DFT results

| Formula | Case | Method | Remark | log10 γ (reaction probability per gas-phase collision with the surface, no blocking by the layer, 300 °C) |
|---|---|---|---|---|
| dissociation of adsorbed CH$_{3}$CH$_{2}$OH into adsorbed CH$_{3}$CHOH and H on CH$_{2}$CHCHCH$_{2}$-precovered Mo(110) (1.8 CH$_{2}$CHCHCH$_{2}$ per nm²) | 1.12 nm² cell | harmonic transition-state theory on optB88-vdW//rev-vdW-DF2 | the same calculation in rev-vdW-DF2 missed its lab check on clean surfaces' barriers; any barrier to entering the layer is left out | -2.0 |